Computed values

compound, symmetry, theory, result
Ba1 Ga2 Ir1 Pd1, "P4/nmm, no. 129", r²SCAN, dNN(Ir–Ga) 2.57 Å; dNN(Pd–Ga) 2.58 Å; dNN(Ba–Pd) 3.36 Å
Ag2 Cl4 Li1 Na1, "Pmn21, no. 31", r²SCAN+rVV10, dNN(Li–Cl) 2.54 Å; dNN(Ag–Cl) 2.70 Å; dNN(Na–Cl) 2.73 Å
Cu1 Na1 P1 S4, "I4/mcm, no. 140", r²SCAN, dNN(P–S) 2.05 Å; dNN(Cu–S) 2.31 Å; dNN(Na–S) 3.10 Å
Ir7 Si4 Y3, "C2/m, no. 12", r²SCAN, dNN(Ir–Si) 2.40 Å; dNN(Y–Si) 2.86 Å; dNN(Y–Ir) 2.93 Å
C1 Co1 Ru2 Y1, "P4/mmm, no. 123", r²SCAN, dNN(Co–C) 1.96 Å; dNN(Ru–C) 2.08 Å; dNN(Y–Ru) 2.86 Å
Na4BiInO6, C2, r²SCAN, dNN(Bi–O) 2.13 Å; dNN(In–O) 2.20 Å; dNN(Na–O) 2.31 Å
Ce1 Cs2 Se4 Sr1, "P2/m, no. 10", r²SCAN+rVV10, dNN(Ce–Se) 2.83 Å; dNN(Sr–Se) 3.09 Å; dNN(Cs–Se) 3.52 Å
C22H20Br2N4O6S2, P-1, r²SCAN+rVV10, dNN(H–N) 1.02 Å; dNN(C–H) 1.08 Å; dNN(O–N) 1.30 Å; nearest-neighbour C–C distance 1.37 Å; dNN(O–S) 1.44 Å; dNN(C–Br) 1.90 Å
C1 Cl1 I1 N2 Sr2, "Cm, no. 8", r²SCAN, dNN(C–N) 1.23 Å; dNN(Sr–N) 2.57 Å; dNN(Sr–Cl) 2.97 Å; dNN(Sr–I) 3.34 Å
Co8 Hf2 Sc1 Ta1, "R3m, no. 160", r²SCAN, nearest-neighbour Co–Co distance 2.41 Å; dNN(Ta–Co) 2.79 Å; dNN(Sc–Co) 2.80 Å; dNN(Hf–Co) 2.82 Å
Bi1 Ca1 Pd6, "P4/mmm, no. 123", r²SCAN, dNN(Pd–Bi) 2.86 Å; nearest-neighbour Pd–Pd distance 2.86 Å; dNN(Ca–Pd) 2.90 Å
Pd12 Sn3 Y1, "P4/mmm, no. 123", r²SCAN, dNN(Pd–Sn) 2.81 Å; nearest-neighbour Pd–Pd distance 2.82 Å; dNN(Y–Pd) 2.85 Å
Ba1 Cu1 Mg1 Se3, "Cmcm, no. 63", r²SCAN, dNN(Cu–Se) 2.41 Å; dNN(Mg–Se) 2.72 Å; dNN(Ba–Se) 3.31 Å
Mn1 Sb1 Se2, "P21/m, no. 11", r²SCAN+rVV10, dNN(Mn–Se) 2.47 Å; dNN(Sb–Se) 2.65 Å
α-Ca(BH4)2, "Fddd, no. 70", r²SCAN, dNN(B–H) 1.21 Å; dNN(Ca–H) 2.31 Å
Co2 Ga1 Hf2 In1 Ir2, "P-4m2, no. 115", r²SCAN, dNN(Hf–Co) 2.69 Å; dNN(Hf–Ir) 2.69 Å; dNN(Ir–Ga) 2.69 Å; dNN(Co–In) 2.76 Å
Ir1 Nb8, "Fmmm, no. 69", r²SCAN, nearest-neighbour Nb–Nb distance 2.78 Å; dNN(Nb–Ir) 2.80 Å
YZrAu, P21/m, r²SCAN, dNN(Zr–Au) 2.77 Å; dNN(Y–Au) 3.04 Å
Ac1 K1 O8 W2, "C2/m, no. 12", r²SCAN, dNN(W–O) 1.77 Å; dNN(Ac–O) 2.55 Å; dNN(K–O) 2.61 Å
Al3 Ca2 Si4, "Cmc21, no. 36", r²SCAN, nearest-neighbour Si–Si distance 2.44 Å; dNN(Al–Si) 2.59 Å; dNN(Ca–Al) 3.11 Å; dNN(Ca–Si) 3.13 Å
Cs4TlPb3F12, Im-3m, r²SCAN, dNN(Pb–F) 2.39 Å; dNN(Tl–F) 2.42 Å; dNN(Cs–F) 3.40 Å
La1 Mn4 Sb12, "Im-3, no. 204", r²SCAN, dNN(Mn–Sb) 2.71 Å; dNN(La–Sb) 3.54 Å
Ba1 P2 Rh2, "C2/c, no. 15", r²SCAN, dNN(Rh–P) 2.29 Å; dNN(Ba–P) 3.21 Å
Ga1 Pd2 Sb1 Ti2, "I-42d, no. 122", r²SCAN, dNN(Ti–Pd) 2.55 Å; dNN(Pd–Ga) 2.60 Å; dNN(Pd–Sb) 2.65 Å